Simulation summary

r2SCAN meta-GGA run on Pd5Cu4Ga (P4/mmm) finished: ħω_p = 5.12 eV, Fermi-surface rms average of vF = 7.50 ×10⁵ m/s, product of resistivity and mean free path = 14.8 ×10⁻¹⁶ Ω m², minimum plasma energy ħω_p = 4.79 eV, highest plasma frequency ωp in any direction = 5.27 eV, best-axis ρλ = 13.4 ×10⁻¹⁶ Ω m²
r²SCAN+rVV10 run on La₂PTe (R3m, No. 160) finished: absorption cross section per unit volume of a small sphere in water from 400 to 700 nm = 6.8 μm²/μm³, absorption cross section per unit volume of a small sphere in water from 700 to 1350 nm = 8.6 μm²/μm³
r2SCAN meta-GGA run on Sc₆RuGa₂ (P6̄2m, No. 189) finished: saturation magnetization = 0.030 T, spin polarization at the Fermi level = 16 %
r2SCAN meta-GGA run on Cr₃Ir₇ (C2/m, No. 12) finished: D(EF) with spin-orbit interaction = 0.65 per eV per atom, cohesive energy including spin-orbit coupling = 5.76 eV/atom
r²SCAN + spin-orbit coupling run on Pb₂ZrTiO₆ (P4mm, No. 99) finished: hole-band spin splitting = 13 meV, valence-band spin-splitting constant = 0.39 eV Å, spin splitting ΔCB = 0.00 meV
r²SCAN+rVV10 run on InSn₂Bi (P4/mmm, No. 123) finished: tin 5p occupation number per atom = 2.3, occupied Sn 5p band centre relative to EF = -3.13 eV, bismuth 6s occupation number per atom = 1.9, occupied Bi 6s band centre relative to EF = -10.83 eV, bismuth 6p occupation number per atom = 3.0, occupied Bi 6p band centre relative to EF = -3.05 eV
r²SCAN+U run on tavorite-type LiFe(SO₄)F finished: C44 = 40.4 GPa, C55 = 25.5 GPa, C66 = 22.6 GPa, C14 = 12.0 GPa, C15 = -0.4 GPa, C16 = -12.0 GPa
r2SCAN meta-GGA run on CeNi2Al3 (P6/mmm) (remark: metallic, and in good metals electrons carry most of the heat) finished: Pugh's ratio B/G = 1.48, speed of longitudinal sound waves = 6.13 km s⁻¹, transverse sound velocity = 3.65 km s⁻¹, average acoustic velocity = 4.04 km s⁻¹, TD = 476 K, minimum lattice contribution to the thermal conductivity = 1.2 W/(m K)